W on Hf's site near the interface of amorphous HfO2 on amorphous SiO2, 0.3 Å into the amorphous HfO2 from interface 2, at a site bonded to 7 O / DFT-r2SCAN (remark: one site in one model; includes a wider rearrangement of the stack; not converged with the cell's size; the same calculation in HSE06 missed its lab check) / transition level above valence band of amorphous HfO2 (-1/-2) 3.26 eV
interstitial-type O defect near the boundary of non-crystalline HfO2 on non-crystalline Al2O3, distance to interface 1 = 5.5 Å, in a-Al2O3, local coordination 1 Al + 1 O at q = +1, 3 Al at q = -2 / HISS (remark: one site in one model; a metastable level in HSE06; not converged with the cell's size; the same calculation in HSE06 missed its lab check) / transition level above valence band of amorphous HfO2 (-1/-2) 2.12 eV